Simulation summary

HSE06 on r2SCAN+rVV10 geometries run on slab model of the orthorhombic Pca21 ZrO2 (001) surface (free-standing, 6 cation layers), polar axis c, with 2 × (O added as a peroxide) on each face per 27 Å² cell, faces named by its polarization as cut (remark: not checked against measurements; the film left that phase as it relaxed, and what it became depends on the search; rough, as the bare film leaves this phase) finished: energy change from the bare film (per O added as a peroxide, taking up O2, negative if favorable) = 0.416 eV
PBEsol run on non-crystalline Co65Mo35, melt-quenched, begun with parallel moments (remark: a learned potential made the glass) finished: density of states at the Fermi level = 1.2 states/(eV atom)
r2SCAN molecular dynamics run on Cl-modified MgO(100) (O → 2 Cl, 5.7 per nm²), initially bare, recoil ejection of Mg from the surface, kick along the outward normal to the Mg atom, which has 6 Mg-Cl bonds to the surface and lies 1.42 Å below the highest atom, 1.41 nm² cell at 0 K, one trajectory after a recoil of 11.52 eV finished: magnetic moment within the Mg's atomic spheres (at 5.68 fs) = 0.00 μB, magnetic moment within the Mg's atomic spheres (at 11.53 fs) = 0.00 μB, magnetic moment within the Mg's atomic spheres (at 16.58 fs) = 0.00 μB, magnetic moment within the Mg's atomic spheres (at 22.86 fs) = 0.00 μB, magnetic moment within the Mg's atomic spheres (at 29.65 fs) = 0.00 μB, magnetic moment within the Mg's atomic spheres (at 36.03 fs) = 0.00 μB
r2SCAN run on β-silicon nitride, P–vacancy defect pair (P_Si–Vac_N), on the N site with 3 Si neighbours at a mean 1.74 Å, net spin 1 μB at charge -1 and 0 μB at charge -2 (remark: one charge is never the lowest (negative U)) finished: mass-weighted displacement ΔQ between the charge states (-1/-2) = 2.65 amu^½ Å, largest displacement of an atom between the charge states (-1/-2) = 0.35 Å
harmonic transition-state theory on RPBE//rev-vdW-DF2 run on the reaction SiCl3I* → SiCl3* + I* on Co/Si-terminated CoSi2(110) finished: log10 of the backward rate constant in s⁻¹ (300 °C, per site at unit coverages) = -0.6, log10 of the reaction probability per collision from the gas (300 °C) = -11.2
LDA run on PtSSe on GaS with the Se plane at the interface (Se-Pt-S upward), AbbA BaC stacking, sites lettered from the bottom, anions in capitals, strained to a common lattice (remark: not checked against measurements) finished: interlayer spacing between the facing atomic planes = 3.054 Å, electrostatic potential step (vacuum above minus below) = -755.8 mV, interlayer shear mode of rigid layers = 15.2 cm-1, interlayer breathing mode of rigid layers = 29.0 cm-1
LAK on r2SCAN geometries run on amorphous phase of In-Ga-Zn-O with 3:1:1 cation stoichiometry, O atom (bonded to 3 In at 2.03 to 2.10 Å), defect-free, quenched sample 8 (remark: such values missed their lab check; a learned potential made the glass) finished: quadrupole coupling C_Q of ¹⁷O = 3.80 MHz
PBEsol on HSE06 geometries run on α-quartz silica in #154, substitutional Re impurity at the Si site (Re_Si), charge +1, spin 1, about C2 symmetry finished: net spin on all the O atoms = 0.68 electrons, net spin on all the Re atoms = 1.28 electrons, net spin on all the Si atoms = 0.04 electrons
RPBE run on As diffusion along the Σ11 (113)[1-10] symmetric tilt grain boundary in fcc Ir (remark: the same calculation in r2SCAN missed its lab check; may depend on the cell's width) finished: activation energy including any defect formation (along [33-2]) = 3.02 eV, activation energy in the easiest direction minus the bulk's = -0.51 eV, activation energy in the easiest direction minus the bulk's, plus the segregation energy = -1.27 eV
r2SCAN on PBEsol geometries run on rhodium in #225, random substitution of rhodium by ruthenium, 12.0 per 100 lattice sites finished: density of states at the Fermi level = 1.1 states/(eV atom)
r2SCAN ΔSCF run on 2H-tungsten diselenide in #194, O–Ta defect pair (O_Se–Ta_W), 2H polytype, at the measured lattice, charge -1, atom: W with 1 O at 2.07 Å and 5 Se at 2.52 to 2.54 Å, 2.1 Å from the defect (remark: such values missed their lab check, which had only other elements) finished: core-level W 4f binding-energy shift (relative to the perfect crystal) = -0.18 eV, initial-state part of the W 4f shift (relative to the perfect crystal) = -0.17 eV, final-state (screening) part of the W 4f shift (relative to the perfect crystal) = -0.01 eV
optB86b-vdW on r2SCAN geometries run on copper dialuminide in #140, Cd dissolved, rich limits set by the pure elements or spontaneous vacancies, ignoring other compounds (remark: the same calculation in r2SCAN missed its lab check; this route is in doubt) finished: equilibrium activation energy of diffusion by Al vacancies, from its most stable site (Cu-rich) = 1.57 eV, equilibrium activation energy of diffusion by Al vacancies, from its most stable site (Al-rich) = 1.81 eV
r2SCAN with semicore states run on amorphous phase of In-Ga-Zn-O with 1:3:6 cation stoichiometry, O atom (bonded to 1 In, 1 Ga and 1 Zn at 1.82 to 2.08 Å), defect-free, quenched sample 7 (remark: such values missed their lab check; a learned potential made the glass) finished: quadrupole coupling C_Q of ¹⁷O = 5.01 MHz
HSE06 run on rutile (titanium dioxide), Mg–H defect pair (Mg_Ti–H_i), charge 0, spin 1/2, about C1 symmetry, nucleus: O with 3 Ti at 1.92 to 2.01 Å, 2.69 Å from the atom with the most spin (remark: this charge is never the stable one) finished: net p spin on the atom (in its PAW sphere) = 0.020 electrons
TASK run on V_P near the interface of pseudomorphic In0.5Ga0.5As on InP(001), 2.3 Å into the InP from interface 1 (remark: one site in one model; the same calculation in HSE06 missed its lab check) finished: transition level above valence band of In0.5Ga0.5As (+1/-1) = 0.46 eV
B3LYP-D4/C-PCM run on third transition structure on the aqueous F⁻ pathway for Ge-O bond breaking in Ge(SiH3)3-OH as a cluster model of SiGe, 3 further explicit waters, etchant at 1 mol/L, associative path; at this point: Ge-O breaks and H transfer finished: Ge-O distance (bond to the leaving group) = 2.533 Å, magnitude of the imaginary frequency = 902 cm-1
PBEsol ΔSCF on HSE06 geometries run on monoclinic HfO2(001)/amorphous SiO2 stack, O atom (bonded to 4 Hf at 2.08 to 2.29 Å; 2.5 Å from the defect's centre; 2.5 Å into the monoclinic HfO2 from the interface) at an O vacancy (charge 0; 3.4 Å into the monoclinic HfO2 from the interface) in a stack (remark: atoms' shifts narrowly missed their lab check; one small model of the interface) finished: core-level O 1s binding-energy shift (relative to the same atom without the defect) = 0.08 eV, initial-state part of the O 1s shift (relative to the same atom without the defect) = 0.18 eV, final-state (screening) part of the O 1s shift (relative to the same atom without the defect) = -0.10 eV
HSE06 run on ordered inverse spinel zinc orthostannate in #91, substitutional Re impurity at the Zn site (Re_Zn), on the 4a site with 6 O neighbours at a mean 2.13 Å finished: emission width at 300 K (electron capture at charge +3) = 0.71 eV
r2SCAN run on indium gallium oxide (amorphous, 1 In per 2 Ga), Ga atom (bonded to 4 O; 3.31 Å from the defect) at an O vacancy holding one H (charge -1; as H on metal; the missing O was bonded to 1 In and 2 Ga; nearest metals Ga at 1.5 Å, In at 1.6 Å, Ga at 2.3 Å, Ga at 3.3 Å and In at 3.4 Å) (remark: not checked against measurements; a learned potential made the glass; metals trap two of the electrons, and in HSE06 such forms are almost never as stable as charge +1; without the cell's charged background, about 0.2 eV higher per unit of positive charge; with the core hole its sign may differ) finished: initial-state Ga 1s binding-energy shift (relative to its element's mean in the defect-free film) = -0.17 eV, initial-state Ga 1s binding-energy shift (relative to the same atom without the defect) = 0.04 eV
LDA on r2SCAN+rVV10 geometries run on ferroelectric Pca2_1 ZrO2(001) film sandwiched between Ti-terminated TiN(111) electrodes under short-circuit conditions, 8 cation planes thick, rock-salt TiN strained to fit the film, abrupt single-domain model, polarization counted from cubic fluorite, with 1/2 O removed and 1/2 F added for each outermost cation at its top interface, polarized toward the top interface (remark: not checked against measurements) finished: out-of-plane electric field in the film (negative if it opposes the polarization) = -0.8 MV/cm
LAK on r2SCAN geometries run on amorphous In-Ga oxide (In:Ga = 1:5), O atom (bonded to 4 Ga at 1.83 to 2.23 Å), defect-free, quenched sample 5 (remark: such values missed their lab check; a learned potential made the glass) finished: quadrupole coupling C_Q of ¹⁷O = -4.49 MHz
optB86b-vdW on r2SCAN geometries run on Ti2AlN in #194, Ir interstitial (Ir_i) (remark: not checked against measurements) finished: solution energy (against bulk Ir) = 0.80 eV
LAK with a full core hole on r2SCAN geometries run on indium zinc oxide (amorphous, 1 In per 5 Zn), O atom (neighbours Zn at 1.90 Å (which has 4 O), Zn at 1.92 Å (4 O), Zn at 1.96 Å (4 O), In at 2.22 Å (5 O)), defect-free, quenched sample 1, 1 eV broadening, energy scale calibrated to ZnO's measured peak (remark: not checked against measurements; a learned potential made the glass) finished: peak cross-section of the O K-edge absorption (the only peak) = 0.98 Mb
LDA run on HfO2 (Pca2₁) doped with Ce at 12.5% of the cation sublattice, (001) film at -2% biaxial strain, one quasi-random Hf28Ce4O64 cell, single domain, axis 1 the long one and 3 along the polarization as counted from fluorite (remark: not checked against measurements) finished: elastic constant C11 = 448 GPa, elastic constant C22 = 411 GPa, elastic constant C33 = 435 GPa, elastic constant C23 = 167 GPa, elastic constant C13 = 165 GPa, elastic constant C12 = 205 GPa
HSE06 run on h-boron nitride, Mg–H defect pair (Mg_B–H_i), at the measured lattice, charge -1, spin 1/2, about Cs symmetry, nucleus: Mg with 4 N at 1.95 to 2.25 Å and 1 H at 2.07 Å, part of the defect, 2.36 Å from the atom with the most spin (remark: this charge is never the stable one; the isotropic part lacks core polarization) finished: isotropic ²⁵Mg hyperfine coupling a = -56.5 MHz, axial ²⁵Mg hyperfine coupling b (A∥ = a + 2b) = -4.21 MHz
HSE06 at r2SCAN's lattice run on zircon (ZrSiO4), H interstitial (H_i), charge +1, C1 symmetry, local vibrational mode: the highest of 4, mainly a stretch of O-H (remark: rough, as the stretch pulls hard on its neighbours) finished: harmonic wavenumber = 3284 cm-1
DD-r2SCAN run on wurtzite AlN in P63mc, Ca on Al's site next to interstitial H, in its lowest form at each charge (remark: the pair may not be bound; not checked against measurements) finished: relaxation volume (charge -2, Fermi level at the valence band top) = 16.5 Å³, relaxation volume (charge -2, Fermi level at the conduction band bottom) = 2.5 Å³, slope of the formation energy with tensile biaxial strain in the (001) plane (charge -2, Fermi level at the valence band top) = -575 meV/%, slope of the formation energy with tensile strain under uniaxial stress along [100] (charge -2, Fermi level at the valence band top, minimum over orientations) = -216 meV/%, slope of the formation energy with tensile strain under uniaxial stress along [100] (charge -2, Fermi level at the valence band top, maximum over orientations) = -199 meV/%
r2SCAN run on amorphous phase of In-Ga-Zn-O with 2:3:1 cation stoichiometry, O atom (bonded to 1 In, 1 Ga and 2 Zn; 3.13 Å from the defect) at interstitial H (charge -1; as H on metal; nearest metals Zn at 1.6 Å, Zn at 1.8 Å, In at 2.6 Å, Ga at 3.1 Å and Ga at 3.4 Å) (remark: such values missed their lab check; a learned potential made the glass; usually not the lowest form at this charge; includes a lasting rearrangement of the glass) finished: quadrupole coupling C_Q of ¹⁷O = 1.91 MHz, field-gradient asymmetry η = 0.69
r2SCAN ΔSCF on r2SCAN+rVV10 geometries run on Co(0001) (clean surface), surface Co atom (bonded to 9 Co, and to Co of the adsorbate; level with the adsorbate-free surface's top heavy atom; one of 3 alike) beside the adsorbed product of the step Co(C5H5)(CO)* → Co(C5H5)* + CO* (earlier: CoCp(CO)2 dissociates at its bond to CO), coverage 1.19 per nm² (remark: its lab check passed, but had no case like this; its calibration, in a metal, may not carry over; the product may have lower forms; about the mean of a spin-split line) finished: core-level Co 2p3/2 binding energy (from the Fermi level, calibrated to one measured line) = 778.57 eV
r2SCAN+rVV10 run on SnF4(001), ligand transfer F* + AlCl(CH3)2 → CH3* + AlFCl(CH3), which hands CH3 to a top Sn atom (originally bonded to 6 F), 1.65 nm² cell finished: C-Sn distance at the transition state (a bond that the reaction forms) = 3.08 Å, Al-F distance at the transition state (a bond that the reaction forms) = 1.91 Å, Al-C distance at the transition state (a bond that the reaction breaks) = 2.00 Å, F-Sn distance at the transition state (a bond that the reaction breaks) = 1.97 Å, lower bound on the transition state's imaginary frequency = 137 cm-1
DD-PBE0 on HSE06 geometries run on IGZO in #10, substitutional W impurity at the In site (W_In), Ga and Zn ordered in rows, charge +2, spin 1/2, on the In site with 6 O at a mean 2.19 Å, about Ci symmetry, nucleus: Ga with 5 O at 1.86 to 2.11 Å, 3.64 Å from the atom with the most spin, mean of 2 alike (remark: sensitive to the k-mesh; the isotropic part lacks core polarization) finished: isotropic ⁶⁹Ga hyperfine coupling a = 28.7 MHz, axial ⁶⁹Ga hyperfine coupling b (A∥ = a + 2b) = 1.44 MHz
HSE06 on r2SCAN geometries run on CdTe:Al (F-43m, N_Al = 4.5×10²⁰ cm⁻³, 3.12% of Cd sites), periodic array of neutral dopants, at the undoped r2SCAN+rVV10 lattice, no spin-orbit coupling (remark: not checked against measurements) finished: number of free electrons per dopant = 1, calculated band gap of the undoped host = 1.543 eV